First-principles data

LiIn2Sn (Fm-3m) / MACE-MPA-0 (machine-learned potential) (remark: doubtful: the cell is unstable against strain in DFT) / stiffness matrix element C11 31.36 GPa / stiffness matrix element C12 38.10 GPa / stiffness matrix element C44 2.89 GPa
In2AlP3 (I-4m2) / PBE0@PBE / computed E_g 2.76 eV
Nb2Se5 (I4/mmm) / GFN1-xTB (tight binding) (remark: doubtful: it relaxed to a cell whose proportions differ from the given one's by over 8%) / density of states within about 0.2 eV of the Fermi energy 0.933 states/eV per atom
MnBO3 (C2/c) / PBE+U / unit-cell edge length a 8.340 angstrom / lattice parameter b 4.594 angstrom / lattice parameter c 5.919 angstrom / angle β between the conventional lattice vectors a and c 122.8 °
hexagonal LiO (P63/mmc), -0.75% biaxial strain in the (0001) plane / LDA / average high-frequency dielectric constant 3.213 / static refractive index n(0) averaged over directions 1.792 / birefringence (n_e − n_o) 0.339
AlGa3O6 (R-3) / LDA / formation energy per atom -2.55 eV/atom
body-centered tetragonal Ga / PBE / stiffness matrix element C44 8.46 GPa
GaAlB2N4 (Cm) / PBE+D3 / CBM effective mass 0.70 m_e